{"formula": "the reaction Rh(EtCp)(CO)2* → Rh(cyclo[C(CHCH3)CHCHCHCH])(CO)2* + H* on Rh(111)", "xc": "harmonic transition-state theory on r2SCAN+rVV10//rev-vdW-DF2", "remark": "the same calculation in rev-vdW-DF2 missed its lab check on barriers; a ligand is bound by another atom than usual; it probably has a faster way to split; the slab's lower magnetic state isn't used", "log10(k_rev/s⁻¹) at 300 °C, per site at unit coverages": 0.2}
{"formula": "one Ni atom on free-standing monolayer 1H-WS2 with one S vacancy in the upper face", "case": "where it lands from above", "xc": "r2SCAN+rVV10", "Bader charge of Ni [e]": -0.05, "Hirshfeld-partitioned spin magnetization on Ni [μ_B]": 0.00, "net magnetic moment (spin) [μ_B]": 0, "d_min(Ni–W) [Å]": 2.48}
{"formula": "the reaction CH3N(CH)CH2CH(CH3)O* → CH3N(C)CH2CH(CH3)O* + H* on Ni(111)", "xc": "r2SCAN+rVV10//rev-vdW-DF2", "remark": "the same calculation in rev-vdW-DF2 missed its lab check", "energy barrier for the surface reaction from the adsorbed initial state [eV]": 0.13}
{"formula": "gaseous dicobalt octacarbonyl (Co2(CO)8)", "case": "Co atom (bonded to 5 C and Co; one of 2 alike), isolated molecule", "xc": "PBEsol ΔSCF on r2SCAN+rVV10 geometries", "remark": "its calibration, in a metal, may not carry over; less sure for a transition metal in a compound", "Co 2p3/2 core ionization energy (vacuum-level reference, calibrated using one measured peak) [eV]": 787.26}